First-principles data

1. amorphous InGaZnO4 with a low mass density of 5.24 g cm⁻³, In atom (bonded to 6 O; 2.73 Å from the defect) at interstitial H (charge -1; as a hydroxyl; nearest metals Zn at 2.7 Å, In at 2.7 Å, Ga at 3.0 Å, Ga at 3.1 Å and In at 3.2 Å): HSE06 on r2SCAN geometries (remark: such values missed their lab check, which had only other elements; a learned potential made the glass; metals trap two of the electrons, and in HSE06 such forms are almost never as stable as charge +1; includes a lasting rearrangement of the glass) ¹¹⁵In quadrupolar coupling constant C_Q 307 MHz